KHgSb (space group P-6m2, No. 187) by r2SCAN+rVV10 -> density 5.84 g/cm³, energy above the lowest-energy combination of other phases 23 meV per atom, E_coh per atom 1.91 eV atom⁻¹, density of states at the Fermi energy 0.03 per eV per atom
BiSbCI2 (space group P3m1) by r2SCAN+rVV10 -> density 7.18 g/cm³, energy above the lowest-energy combination of other phases 807 meV per atom, E_coh per atom 2.66 eV atom⁻¹, density of states at the Fermi energy 0.06 per eV per atom
CaCl2 (calcium chloride) (space group R-3m, No. 166) by r2SCAN+rVV10 -> density 2.25 g/cm³, energy above the lowest-energy combination of other phases 27 meV per atom, E_coh per atom 4.39 eV atom⁻¹ [observed: CaCl2 (Pnnm): cohesive energy = 1217.4 kJ/mol (298 K, enthalpy of atomisation at 298.15 K); CaCl2 (hydrophilite, Pnnm): density = 2.152 g/cm³ (given as specific gravity)]
LiIn2PS2 (space group I-4m2, No. 119) by r2SCAN+rVV10 -> density 3.92 g/cm³, energy above the lowest-energy combination of other phases 13 meV per atom, E_coh per atom 3.62 eV atom⁻¹